Calculated properties

compound	symmetry	case	functional	formation energy per atom [eV per atom]	observed
HeV12Mo24C24	R-3	no spin	DFT (r2SCAN)	-0.22	-
TlNdSe2	R-3m	-	hybrid DFT (HSE06)	-1.56	-
NiGeSb	Pbca	-	DFT (r2SCAN)	-0.14	-
Cu2GaAlTe4	I-4	-	r2SCAN+rVV10	-0.36	-
K2NiF4-type Ca2SiO4	-	-	DFT (r2SCAN)	-3.17	Ca2SiO4 (larnite, P21/c): formation enthalpy -2319.6 kJ/mol (298 K)
RbLiS2O7	P-1	-	DFT (r2SCAN)	-1.80	-
LiSnF5	C2/c	-	DFT (r2SCAN)	-2.85	-
Ca2Pt2Si	C2/c	-	DFT (r2SCAN)	-1.08	-
BaCa2I6	P-31m	-	DFT (r2SCAN)	-1.91	-
TaNbSe	P4/nmm	-	r2SCAN+D4	-0.62	-
TlPrTe4	P4/nbm	-	r2SCANh	-0.92	-
HoNiIn	P-62m	without spin polarization	DFT (r2SCAN)	-0.57	-
half-Heusler LiMgBi	-	-	DFT (r2SCAN)	-0.54	-
Sr2GdTaO6	P2_1/c	-	DFT (r2SCAN)	-3.42	-
1T-TiTe2	P-3m1	-	optB86b-vdW	-0.71	formation enthalpy -50.9 kcal/mol
Ag8Hg3RhSn4Se16	Cm	-	DFT (r2SCAN)	-0.26	-
SrO2	Pnma	-	r2SCAN+rVV10	-2.14	SrO2 (I4/mmm): formation enthalpy -630.9 kJ/mol (298 K)
Bi2AsS2	P-1	-	rev-vdW-DF2	-0.10	-
ordered Hg0.2Cd0.8Te	I-4	-	r2SCAN+rVV10	-0.45	-
bilayer manganite Sr2NdMn2O7	-	-	DFT (r2SCAN)	-2.87	-
K2CuNbS4	Fddd	-	DFT (r2SCAN)	-1.25	-
ScGaO3	Pm-3m	-	DFT (r2SCAN)	-2.30	-
Ag2CdGeSeS3	Cm	-	hybrid DFT (HSE06)	-0.43	-
CaSnO3	R-3	-	DFT (r2SCAN)	-2.49	-